Simulation summary

Task: estimate the HSE12 result for the Y5CS5(100) surface (C2/m, monoclinic) (17.2 Å thick film) (remark: doubtful: it includes the strain energy of another functional's geometry).
Answer: surface energy 1.36 J m-2

Task: estimate the r²SCAN+SOC result for the Sn4Pt2Rh(10-11) surface (R-3m, rhombohedral) (3.6 Å thick film) (remark: doubtful: it includes the strain energy of another functional's geometry).
Answer: surface energy 0.88 J m-2